Compound  Theory  Remark  Static relative permittivity εr
silicon aluminum zirconium oxide glass (Si0.68Al0.19Zr0.13O1.905)  r2SCAN meta-GGA  a learned potential made the glass  5.32
a-(ZnO)0.6(GeO2)0.23(HfO2)0.17  r2SCAN meta-GGA  a learned potential made the glass  13.2